DFT results

Crystal  Space group  Functional  Static refractive index n(0)  Electronic part of the relative permittivity (εel)  n at 589 nm  Double refraction at long wavelengths  Optical anisotropy Δn (589 nm)  Direct-transition absorption onset at α = 1 × 10⁴ cm⁻¹ [eV]
Sr2CaAs2  Ibam  r2SCAN+rVV10 shifted to the HSE06 gap  2.66  7.06  3.27  0.123  0.210  1.97